Within RPBE//rev-vdW-DF2, adsorbed Si₃H₈ on the silicon-terminated (110) surface of Mo₃Si already bearing 3.7 N(CH₃)₂ per square nanometer (simulation cell of 1.35 nm² in the surface plane) (remark: the same calculation in rev-vdW-DF2 missed its lab check on clean surfaces; the layer rearranges into a higher form than its reference, and a lower one may exist; an adsorbate has partly split; it may split as it lands; the search may have missed a lower arrangement of the layer) is found to have an adsorption energy penalty vs. the clean surface (positive = weaker binding) of 0.79 eV.

H adatom on Ir(111) precovered with 6.2 CN per nm² (simulation cell of 1.61 nm² in the surface plane) was studied in r2SCAN+rVV10//rev-vdW-DF2 (remark: the same calculation in rev-vdW-DF2 missed its lab check on clean surfaces; the search may have missed a lower arrangement of the layer; the clean surface's cell may differ in width), where its adsorption energy penalty vs. the clean surface (positive = weaker binding) equals 0.38 eV.